First-principles data

crystal & symmetry & system & method & calculated band gap [eV] \\
\hline
KTl4Se2I & I4/mcm & - & HSE06 & 0.68 \\
rhombohedral Zn$_{2}$TeI$_{2}$ & R-3m, rhombohedral & - & HSE06+D3 & 0.42 \\
Ge2(SH)2S3 & Fdd2 & - & DD-r²SCANH with spin-orbit coupling & 4.87 \\
orthorhombic AuRbP & Cmce, orthorhombic & start: r²SCAN & GW (G₀W₀@r²SCAN) & 1.58 \\
rhombohedral TiHf$_{6}$Ba$_{7}$O$_{21}$ & R-3, rhombohedral & - & HSE06 & 4.52 \\
monoclinic Li$_{2}$Ge$_{3}$ON$_{4}$ & Cm, monoclinic & - & HSE06 & 3.14 \\
trigonal HgCsBrCl$_{2}$ & P3$_{2}$21, trigonal & - & HSE06 & 2.44 \\
monoclinic HfSeS$_{2}$ & P2$_{1}$/m, monoclinic & - & HSE06 with spin-orbit coupling & 1.63 \\